{"formula": "tetragonal Al4GaInCdLa", "sg": "P4mm, #99", "xc": "hybrid DFT (HSE06)", "remark": "doubtful: it includes the strain energy of another functional's geometry", "alloy formation enthalpy from the P4/mmm parent compounds LaCdGa2Al4 and LaCdIn2Al4 [meV per atom]": 2.833}